Computed values

vanadium diantimonide [I4/mcm], at the lattice parameters of TiSb2 by DFT (PBEsol) → ⟨dNN⟩ 2.873 Å, mean bond length between the V site and its 10 nearest neighbours 2.876 Å
Ti2CGe MAX phase [P63/mmc], ε = +1.5% along [0001], all other strain components zero by DFT (PBEsol) → ⟨dNN⟩ 2.270 Å, minimum first-shell coordination distance d_min of Ti 2.110 Å, longest center-to-vertex distance in the Ti coordination polyhedron 2.110 Å
TiAu2Al [Fm-3m], at the lattice parameters of TiCu2Al by DFT (PBEsol) → ⟨dNN⟩ 2.581 Å, mean bond length between the Au site and its 8 nearest neighbours 2.581 Å
hafnia [P3221] by DFT (PBEsol) → ⟨dNN⟩ 1.936 Å, lattice parameter a 6.125 Å, mean bond length between the Hf site and its 4 nearest neighbours 1.936 Å
beta-Li3N [P63/mmc], +3% uniaxial strain along [1-100], other dimensions held by DFT (PBEsol) → ⟨dNN⟩ 2.042 Å, minimum first-shell coordination distance d_min of N 2.038 Å, longest center-to-vertex distance in the N coordination polyhedron 2.416 Å
3C-SiC [F-43m], +5.4% shear strain between [001] and [110] by DFT (PBEsol) → ⟨dNN⟩ 1.861 Å, minimum first-shell coordination distance d_min of Si 1.861 Å, longest center-to-vertex distance in the Si coordination polyhedron 1.918 Å
In2AlPSb2 [I-4m2], on the lattice of In2GaPSb2 by DFT (PBEsol) → ⟨dNN⟩ 2.622 Å, mean bond length between the Al site and its 4 nearest neighbours 2.656 Å
AgAl4 [I4/m], on the lattice of CuAl4 by DFT (PBEsol) → ⟨dNN⟩ 2.738 Å, mean bond length between the Ag site and its 12 nearest neighbours 2.773 Å
Al2PSb [P-4m2], ε = +2% along [100], all other strain components zero by DFT (PBEsol) → ⟨dNN⟩ 2.484 Å, minimum first-shell coordination distance d_min of Sb 2.622 Å, longest center-to-vertex distance in the Sb coordination polyhedron 2.633 Å
SrGaSnH [P3m1], at the lattice parameters of SrGaGeH by DFT (PBEsol) (remark: doubtful) → ⟨dNN⟩ 2.101 Å
Ga2AlN3 [I-4m2], +1% biaxial strain parallel to (001), zero out-of-plane strain by DFT (PBEsol) → ⟨dNN⟩ 1.934 Å, minimum first-shell coordination distance d_min of Al 1.911 Å, longest center-to-vertex distance in the Al coordination polyhedron 1.911 Å
ScAlN2 [R-3m], +1.6% biaxial strain parallel to (0001), zero out-of-plane strain by DFT (PBEsol) → ⟨dNN⟩ 2.135 Å, minimum first-shell coordination distance d_min of Sc 2.213 Å, longest center-to-vertex distance in the Sc coordination polyhedron 2.213 Å
TiPd2Sn [Fm-3m], at the lattice parameters of TiNi2Sn by r2SCAN meta-GGA → ⟨dNN⟩ 2.629 Å, mean bond length between the Pd site and its 8 nearest neighbours 2.629 Å
RbLiO [P4/nmm] by DFT (PBEsol) → ⟨dNN⟩ 2.286 Å, lattice parameter a 3.516 Å, mean bond length between the O site and its 4 nearest neighbours 2.030 Å
magnesium germanium nitride [R3m], +2.4% biaxial strain parallel to (0001), zero out-of-plane strain by DFT (PBEsol) → ⟨dNN⟩ 1.899 Å, minimum first-shell coordination distance d_min of Ge 1.770 Å, longest center-to-vertex distance in the Ge coordination polyhedron 2.032 Å
hafnium nitride [P63/mmc], at the lattice parameters of NbN by DFT (PBEsol) → ⟨dNN⟩ 2.194 Å, mean bond length between the Hf site and its 6 nearest neighbours 2.194 Å
YGaN2 [P3m1], at the lattice parameters of InGaN2 by DFT (PBEsol) → ⟨dNN⟩ 1.972 Å, mean bond length between the Y site and its 4 nearest neighbours 2.145 Å
WNbC2 [P-6m2], at the lattice parameters of TaNbC2 by DFT (PBEsol) → ⟨dNN⟩ 2.236 Å, mean bond length between the W site and its 6 nearest neighbours 2.215 Å
MgSnO2 [P-4m2], at the lattice parameters of MgZnO2 by DFT (PBEsol) → ⟨dNN⟩ 1.912 Å, mean bond length between the Sn site and its 4 nearest neighbours 2.135 Å
YB2 [P6/mmm], on the lattice of LuB2 by DFT (PBEsol) → ⟨dNN⟩ 2.103 Å, mean bond length between the Y site and its 12 nearest neighbours 2.601 Å
Ca3NSb [Pm-3m], +1.6% uniaxial strain along [001], other dimensions held by DFT (PBEsol) → ⟨dNN⟩ 2.608 Å, minimum first-shell coordination distance d_min of Ca 2.402 Å, longest center-to-vertex distance in the Ca coordination polyhedron 2.440 Å
Mo [Im-3m], +3% shear strain between [110] and [001] by DFT (PBEsol) → ⟨dNN⟩ 2.671 Å, minimum first-shell coordination distance d_min of Mo 2.671 Å, longest center-to-vertex distance in the Mo coordination polyhedron 2.748 Å
TiZr2N3 [I4/mmm], at the lattice parameters of HfZr2N3 by DFT (PBEsol) → ⟨dNN⟩ 2.207 Å, mean bond length between the Ti site and its 6 nearest neighbours 2.256 Å
LiI [P63mc], +4.5% shear strain between [11-20] and [0001] by r2SCAN meta-GGA (remark: doubtful: the cells may differ in a second way, such as a distortion that only some of them made, so their differences needn't come from the stated change) → ⟨dNN⟩ 2.759 Å, minimum first-shell coordination distance d_min of I 2.759 Å, longest center-to-vertex distance in the I coordination polyhedron 2.777 Å